Calculated properties

r2SCAN+rVV10 with HSE06 band edges gives Ru on Cd's site in wurtzite CdS (P63mc) (remark: such peaks were too low in GaN) an emission peak if radiative (electron capture at charge +2) of 1.00 eV.
r2SCAN with HSE06 band edges predicts that W on Zr's site in monoclinic ZrO2 (P21/c) (remark: such peaks were too low in GaN) has an emission peak if radiative (hole capture at charge +1) of 2.16 eV.
r2SCAN with HSE06 band edges gives interstitial Cr in rhombohedral BaTiO3 (remark: a lower state may be missing; such peaks were too low in GaN) an emission peak if radiative (electron capture at charge +3) of 1.50 eV.
r2SCAN+rVV10 with HSE06 band edges gives Se-site C in 2H-MoSe2 (P6_3/mmc, no. 194) (remark: such peaks were too low in GaN) an emission peak if radiative (hole capture at charge -1) of 0.77 eV.
r2SCAN with HSE06 band edges predicts that Fe on Si's site in α-quartz SiO2 (P3221) (remark: such peaks were too low in GaN; this method missed its lab check on levels) has an emission peak if radiative (electron capture at charge 0) of 3.66 eV.
r2SCAN with HSE06 band edges predicts that Ga-site Rh in β-Ga2O3 (C2/m, no. 12) (on the 4i site with 6 O neighbours at a mean 2.00 Å) (remark: such peaks were too low in GaN) has an emission peak if radiative (electron capture at charge +1) of 1.68 eV.
r2SCAN with HSE06 band edges gives interstitial N in rhombohedral YOF (R-3m) (remark: a lower state may be missing; the guest may have taken a host atom's site; such peaks were too low in GaN) an emission peak if radiative (hole capture at charge -3) of 2.41 eV.
r2SCAN with HSE06 band edges predicts that Ta-site Re in B-Ta2O5 (C2/c, no. 15) (remark: such peaks were too low in GaN) has an emission peak if radiative (hole capture at charge +1) of 1.55 eV.
r2SCAN with HSE06 band edges predicts that interstitial As in ScAl7N8 (Cm) (an ordered alloy) (remark: a lower state may be missing; an unsure finite-size correction; such peaks were too low in GaN) has an emission peak if radiative (electron capture at charge +3) of 1.35 eV.
r2SCAN with HSE06 band edges predicts that Si-site Au in beta-Si3N4 (remark: such peaks were too low in GaN) has an emission peak if radiative (electron capture at charge -1) of 2.53 eV.
r2SCAN with HSE06 band edges predicts that Ag on Al's site in CuAu-ordered GaAlAs2 (P-4m2) (an ordered alloy) (remark: such peaks were too low in GaN) has an emission peak if radiative (hole capture at charge -2) of 0.84 eV.
r2SCAN with HSE06 band edges predicts that P-site Sn in zinc-blende GaP (F-43m, no. 216) (remark: such peaks were too low in GaN; this method missed its lab check on levels) has an emission peak if radiative (electron capture at charge 0) of 1.24 eV.